Formula  Symmetry  System  Method  Remark  Result
SrPbCu2Sb2  P-3m1  -  BEEF-vdW  -  D(E) averaged from about 0.2 eV below to about 0.2 eV above EF 0.152 states/eV per atom
Au3BiSe4  C2/m  -  DFT-HSE06  -  D(E) averaged from about 0.2 eV below to about 0.2 eV above EF 0.109 states/eV per atom
HfW2SiC4  P3m1  -  r2SCAN+rVV10  -  D(E) averaged from about 0.2 eV below to about 0.2 eV above EF 0.197 states/eV per atom
LiIrGa2  Fm-3m  -  DFT-PBEsol  -  D(E) averaged from about 0.2 eV below to about 0.2 eV above EF 0.386 states/eV per atom; average electron speed at the Fermi level 8.160 10⁵ m/s; direction-averaged Drude plasma frequency 7.421 eV; orientation-averaged ρλ product 8.082 10⁻¹⁶ Ω m²
La2AuAg3  Pmm2  at 4 gigapascals  DFT-PBEsol  -  D(E) averaged from about 0.2 eV below to about 0.2 eV above EF 0.892 states/eV per atom
Ba2Rh2Si3Ge3  C2  -  PBEsol+SOC  -  D(E) averaged from about 0.2 eV below to about 0.2 eV above EF 0.413 states/eV per atom
Ti2GeC  R-3m  -  DFT-r2SCAN  doubtful: the average over energy may be far from the value at the Fermi level itself, and can even change the other way  D(E) averaged from about 0.2 eV below to about 0.2 eV above EF 0.522 states/eV per atom; average electron speed at the Fermi level 4.004 10⁵ m/s
WCu3Al4  Cmmm  -  DFT-HSE06  -  D(E) averaged from about 0.2 eV below to about 0.2 eV above EF 0.267 states/eV per atom
YCrSi  P4/nmm  -  optB88-vdW  not the ground state; doubtful  D(E) averaged from about 0.2 eV below to about 0.2 eV above EF 1.231 states/eV per atom
A15 Nb3Sn  -  uniaxial strain ∥ [001]: -1.6%  DFT-HSE06  -  D(E) averaged from about 0.2 eV below to about 0.2 eV above EF 0.928 states/eV per atom
Rh4Ni  I4/m  -  DFT-HSE06  -  D(E) averaged from about 0.2 eV below to about 0.2 eV above EF 1.004 states/eV per atom; Voigt–Reuss–Hill shear modulus 105.5 GPa; Hill-averaged Young's modulus 280.6 GPa; C11 372.0 GPa; C12 236.2 GPa; C13 227.1 GPa
TaS2  R-3m  uniaxial strain ∥ [1-100]: -1.6%  HSE06+D3(BJ)  -  D(E) averaged from about 0.2 eV below to about 0.2 eV above EF 0.375 states/eV per atom; average electron speed at the Fermi level 6.864 10⁵ m/s; total energy per atom referenced to zero strain 3.031 meV per atom; σ_uniaxial (tensile > 0) -3.278 GPa
Rh2Ir  Immm  -  DFT (LDA)  -  D(E) averaged from about 0.2 eV below to about 0.2 eV above EF 1.117 states/eV per atom; average electron speed at the Fermi level 4.901 10⁵ m/s
Mo2RuNi  P4/mmm  -  BLYP  -  D(E) averaged from about 0.2 eV below to about 0.2 eV above EF 0.710 states/eV per atom; average electron speed at the Fermi level 4.819 10⁵ m/s
CaCo2O6  P-31m  +2.25% [11-20] uniaxial strain, lateral dimensions fixed  r2SCAN+rVV10  doubtful: the cells may differ in a second way, such as a distortion that only some of them made, so their differences needn't come from the stated change  D(E) averaged from about 0.2 eV below to about 0.2 eV above EF 0.468 states/eV per atom
Ca2BiSb2  Immm  -  rev-vdW-DF2  -  D(E) averaged from about 0.2 eV below to about 0.2 eV above EF 0.442 states/eV per atom